DFT results

Compound, Case, Method, Remark, Thermodynamic threshold (T = 0 K) [eV]
gas-phase dissociative electron attachment e⁻ + GaMe(tBu) → GaMe + tBu⁻, -, CCSD(T)//ωB97X-D3(BJ), not checked against measurements, 1.01
process VOCl(g) + e⁻ → VO(g) + Cl⁺(g) + 2e⁻, -, CCSD(T)//ωB97X-D3(BJ), not checked against measurements; some of this molecule's thresholds have a large triples correction, 17.35
Cl⁻ + GeI⁺ ion-pair channel of gas-phase GeClI under electron impact, -, r2SCAN-D4//ωB97X-D3(BJ), not checked against measurements, 7.70
gas-phase dissociative electron attachment e⁻ + GeMe2(NH2)2 → GeMe(NH2)2⁻ + CH3, -, B2GP-PLYP-D3(BJ)//ωB97X-D3(BJ), not checked against measurements, 1.96
the gas-phase dissociative electron attachment e⁻ + C2F3Br → C2F3 + Br⁻, parent molecule: bromotrifluoroethylene, B2GP-PLYP-D3(BJ)//ωB97X-D3(BJ), not checked against measurements, 0.22
dissociative electron attachment to gas-phase AlFI2 yielding AlFI⁻ + I, -, ωB97M-V//ωB97X-D3(BJ), not checked against measurements, 0.85
H⁻ + IrHF2⁺ ion-pair channel of gas-phase IrH2F2 under electron impact, -, PBE0-D3(BJ)//ωB97X-D3(BJ), not checked against measurements, 12.20
the gas-phase ion-pair formation e⁻ + ZnEt2(OMe2) → ZnEt(OMe2)⁺ + C2H5⁻ + e⁻, -, r2SCAN-D4//ωB97X-D3(BJ), not checked against measurements, 8.28